{"formula": "HfZr2TiS8", "sg": "Pm", "case": "sheet, 2 layers", "xc": "HSE06+D3", "theoretical bandgap [eV]": 1.5}
{"formula": "ordered Cs0.5Li0.5Cl(001) surface", "sg": "P4/nmm", "case": "film thickness 9.4 Å", "xc": "HSE06", "theoretical bandgap [eV]": 6.0}
{"formula": "Mg2CdZn2Se5(100) surface", "sg": "I-4m2", "case": "film thickness 8.2 Å", "xc": "PBEsol+D3", "theoretical bandgap [eV]": 2.1}
{"formula": "Sr2Pd(101) surface", "sg": "I4/mcm", "case": "film thickness 5.1 Å", "xc": "HSE12s", "theoretical bandgap [eV]": 0.0}
{"formula": "BeZnS2", "sg": "Pmc21", "xc": "HSE06", "theoretical bandgap [eV]": 4.4}
{"formula": "Zr2Ge", "case": "(100) film, about 8 Å thick, with Si for the outermost Ge", "xc": "HSEsol", "theoretical bandgap [eV]": 0.0}
{"formula": "Nb2PdSi2", "sg": "P4/mbm", "xc": "r2SCAN+SOC", "theoretical bandgap [eV]": 0.0}
{"formula": "MnFePtNi3", "sg": "P4mm", "case": "(110) surface, 5.6 Å film", "xc": "HSE06", "theoretical bandgap [eV]": 0.0}